Calculated properties

A Ga atom (neighbours O at 1.85, 1.86, 1.87 and 1.90 Å; nearest metal Zn at 3.07 Å) in amorphous mixed oxide of indium, gallium and zinc in the atomic proportions 1:1:4 (undefected host, quenched structure no. 2) was studied in r²SCAN ΔSCF (remark: not checked against measurements; a learned potential made the glass), where its gallium 2p core-level binding energy minus its mean value in the film without defects equals -0.09 eV.